zinc-blende Si₀.₅Ge₀.₅ (F4̄3m, no. 216)
functional: DFT-PBEsol
relative total energy (Cm phase taken as zero): 7.41 meV/atom

CsCl-type CuZr
functional: MEAM (force field)
relative total energy (Cm phase taken as zero): 34.73 meV/atom